First-principles data

DFT-r2SCAN run on tetragonal Al₄Co₂NiRu (space group P4/mmm, tetragonal) finished: calculated band gap = 0.00 eV
DFT-HSE06 run on tetragonal AlCaPt₂ (space group P4/mmm, tetragonal) finished: calculated band gap = 0.00 eV
DFT-HSE06 run on trigonal Mo₂S₂Se₄Sn (space group P3m1, trigonal) finished: calculated band gap = 0.00 eV
DFT-HSE06 run on CdGa2GeAs4 (space group I-42m) finished: calculated band gap = 0.81 eV
DFT-PBEsol run on rhombohedral HfIn₂MgO₆ (space group R3̄, rhombohedral), -0.5% [11̄00] uniaxial strain finished: calculated band gap = 2.55 eV
DFT-PBEsol run on orthorhombic AlAs₄In₅Sb₂ (space group Pmm2, orthorhombic) finished: calculated band gap = 0.00 eV
HSEsol run on cubic Br₆KV (space group F4̄3m, cubic) finished: calculated band gap = 1.24 eV
CAM-B3LYP run on orthorhombic O₃SrZr (space group Pnma, orthorhombic), -1.2% [100] uniaxial strain finished: calculated band gap = 8.53 eV